Calculated properties

Within r2SCAN+rVV10, Br2 F1 Sc1 [Immm] is found to have a mean atomic volume of 24.5 Å³/atom.

Within r2SCAN+rVV10, Br9 Na3 Sb2 [C2] is found to have a mean atomic volume of 31.6 Å³/atom.

tetragonal BaNi₂P₄ was studied in r2SCAN+rVV10, where its mean atomic volume equals 17.4 Å³/atom.

Within r2SCAN, Li2Nb4O11 [R3c] is found to have a mean atomic volume of 12.1 Å³/atom.